Simulation summary

| compound | space group | case | functional | remark | result |
|---|---|---|---|---|---|
| monoclinic Cd3Mg5S5Se3 | #8 | - | PBE | doubtful | harmonic mean of the directional hole effective masses 0.599 m0 |
| triclinic Li2BaSrB6S12 | #1 | - | PBE | doubtful | harmonic mean of the directional hole effective masses 1.787 m0 |
| tetragonal KLaZrSnO6 | #139 | - | r2SCAN+D3(BJ)-ATM | doubtful | harmonic mean of the directional hole effective masses 1.548 m0 |
| Mg2Cd2HgTe2Se3 | P1 | - | r2SCAN | - | harmonic mean of the directional hole effective masses 0.320 m0; formation energy referenced to the C2 phases of Mg2Cd2HgTe5 and Mg2Cd2HgSe5 19.67 meV atom⁻¹ |
| monoclinic mercury gallium selenide | #5 | - | PBEsol | - | harmonic mean of the directional hole effective masses 0.211 m0 |
| monoclinic ordered PbS0.8Se0.2 | #12 | - | LDA | doubtful: the gap is so narrow that the bands may be inverted | harmonic mean of the directional hole effective masses 0.105 m0 |
| tetragonal RbK3Se2Br12 | #115 | - | PBEsol+D3(BJ) | doubtful | harmonic mean of the directional hole effective masses 1.159 m0 |
| rhombohedral InAlO3 | #155 | - | RPBE | doubtful | harmonic mean of the directional hole effective masses 1.845 m0 |
| monoclinic TlInHfZrO6 | #8 | - | PBEsol | - | harmonic mean of the directional hole effective masses 1.797 m0; formation energy referenced to the Amm2 phases of TlInZr2O6 and TlInHf2O6 -0.176 meV atom⁻¹ |
| CsRb3PbCl6 | R-3c | - | PBE | doubtful | harmonic mean of the directional hole effective masses 3.229 m0 |
| CdI2-type hafnium disulfide | - | sheet, 3-layer slab | PBE+D3(BJ) | - | harmonic mean of the directional hole effective masses 0.264 m0 |
| Sb2S3 | R-3m | sheet, 1 layer | r2SCAN+D4 | - | harmonic mean of the directional hole effective masses 0.792 m0 |
| tetragonal ordered Zr0.75Ti0.25O2 | #121 | - | PBEsol | - | harmonic mean of the directional hole effective masses 1.590 m0; formation energy referenced to the P42/nmc phases of ZrO2 and TiO2 -24.03 meV atom⁻¹ |
| trigonal Mg3I5Cl | #157 | - | r2SCAN+D3(BJ) | doubtful | harmonic mean of the directional hole effective masses 0.706 m0 |
| Cs3Mg3Br5Cl4 | P-1 | - | PBEsol | - | harmonic mean of the directional hole effective masses 1.214 m0; formation energy referenced to the R-3m phases of CsMgCl3 and CsMgBr3 3.439 meV atom⁻¹ |
| Rb4PdPtC4 | C2/m | - | PBEsol | doubtful | harmonic mean of the directional hole effective masses 0.523 m0 |
| orthorhombic ordered Ge1.5Si1.5N4 | #44 | - | LDA | - | harmonic mean of the directional hole effective masses 0.737 m0 |
| Rb2KB2Ta3O12 | Amm2 | - | PBEsol | doubtful | harmonic mean of the directional hole effective masses 3.087 m0 |
| YAgF4 | R-3m | - | PBE | doubtful | harmonic mean of the directional hole effective masses 4.389 m0 |
| rhombohedral BiSbSTe2 | #160 | - | LDA | - | harmonic mean of the directional hole effective masses 0.118 m0 |
| monoclinic ordered AlP0.5As0.5 | #8 | - | r2SCAN | - | harmonic mean of the directional hole effective masses 0.324 m0 |
| 3R-molybdenum disulfide | - | sheet, 2-layer slab | PBEsol | - | harmonic mean of the directional hole effective masses 0.983 m0 |
| triclinic Cd6Hg2MgZnSe10 | #1 | - | PBEsol | - | harmonic mean of the directional hole effective masses 0.111 m0; formation energy referenced to the Cm phases of Cd3HgZnSe5 and Cd3HgMgSe5 -0.049 meV atom⁻¹ |
| 2H-MoTe2 | P63/mmc | - | PBEsol | - | harmonic mean of the directional hole effective masses 1.471 m0 |